{"compound": "(110)-oriented Cu surface", "system": "11.3 Å film", "method": "EAM (force field)", "surface energy per unit area [J/m2]": 1.41, "measured": "Cu (Fm-3m): mean surface energy = 1.65 J/m²"}
{"compound": "Bi2Sb2S3Te3", "space_group": "Cm", "system": "sheet, 1 layer", "method": "HSE06@PBE", "E_vac − E_CBM [eV]": 4.33}
{"compound": "α-SnS", "space_group": "Pnma", "system": "sheet, 1 layer", "method": "HSE06@PBE", "E_vac − E_CBM [eV]": 2.90, "measured": "SnS (Pnma): electron affinity = 3.65 eV (single crystal, 300 K, XPS and IPES)"}
{"compound": "ZrTiSi4 (zirconium titanium silicide)", "space_group": "Amm2", "method": "PET-OMAD-S (machine-learned potential)", "enthalpy of formation [eV atom⁻¹]": -0.71}
{"compound": "Cd2HgS2Se", "space_group": "P3m1", "system": "Mn substituting for Cd (next to 3 S and 1 Se), 1 in 8", "method": "GGA-PBEsol", "calculated HOMO-LUMO energy gap ΔE_HL [eV]": 0.000}
{"compound": "Al", "space_group": "Fm-3m", "system": "(110) surface, 17.0 Å film", "method": "GGA-PBEsol", "remark": "doubtful", "electronic density of states near the Fermi level (within about 0.2 eV) [states/eV per atom]": 0.505}
{"compound": "Ga3PAs2", "space_group": "Imm2", "system": "(010) surface, 17.8 Å film", "method": "GGA-PBEsol", "mean nearest-neighbor separation [Å]": 2.384, "extent of the slab's atomic coordinates along the surface normal [Å]": 16.27, "shortest nearest-neighbor distance [Å]": 2.328}
{"compound": "Hg3S2Te", "space_group": "P3m1", "system": "(11-20) surface, 4.4 Å film", "method": "HSE", "calculated band gap [eV]": 2.02}